InBiSb4Se6Te3, 2D sheet by r2SCAN → computed E_gap 0.83 eV
1T-chromium ditelluride, 2D sheet, 2-layer stack by r2SCAN+rVV10 → net magnetic moment μ 0.86 μ_B/atom
GaAl2As3(11-20) surface (P3m1), d_slab = 4.0 Å by HSE06@PBE → electron affinity (EA) 3.42 eV
BaPbZrNbO6 (I4/mmm) by PBEsol → ρ 7.467 g/cc, mean nearest-neighbour distance 2.200 Å, length of lattice vector a 5.816 Å, c-axis length 16.43 Å, mean bond length at the Nb site for 6-fold coordination 2.017 Å, mean bond length at the Zr site for 6-fold coordination 2.094 Å
IrCoAl2 (Fm-3m), (110) surface, 8.3 Å film by PET-OMat-S (machine-learned potential) → γ_surf 1.94 J/m^2
cubic double perovskite caesium silver indium bromide, neutral silver-on-indium antisite defect (Ag_In), vs. pure elements, 40 atoms/cell by r2SCAN (remark: doubtful) → defect formation energy 2.88 eV
ordered W0.75Mo0.25S1.25Se0.75 (Cm) by HSEsol → computed largest gap near E_F 1.283 eV, computed gap between the highest occupied and lowest unoccupied levels 1.283 eV
YNiAl(10-10) surface (P-62m), d_slab = 18.1 Å by PBE → DOS near E_F (about ±0.2 eV) 0.831 states/eV per atom
LaI3 (R-3), sheet, 1 layer by r2SCAN+D3(BJ) → electron affinity (EA) 3.56 eV
ordered In0.75Ga0.25Sb0.25P0.75 (R3m) by MACE-MPA-0 (machine-learned potential) → mean atomic volume 27.3 Å³ per atom
ordered In0.4Al0.6P(100) surface (Imm2), d_slab = 4.0 Å by HSE06 → electron affinity (EA) 3.57 eV
Pb2GaNbO6 (P4/mmm) by PBEsol → computed E_gap 1.15 eV
iron monoaluminide(110) surface (Pm-3m), d_slab = 8.0 Å by PBE (remark: doubtful: it includes the strain energy of another functional's geometry) → γ_surf 1.93 J/m^2
Si4C3Ge (P-4m2) by r2SCAN → DOS near E_F (about ±0.4 eV) 0.138 states/eV per atom
RuCoSi2(100) surface (P21), d_slab = 4.6 Å by LDA (remark: doubtful: it includes the strain energy of another functional's geometry) → γ_surf 3.03 J/m^2
TiIrO4 (Cmmm), In substituting for Ir, 1 in 4 by r2SCAN+SOC → DOS near E_F (about ±0.4 eV) 0.297 states/eV per atom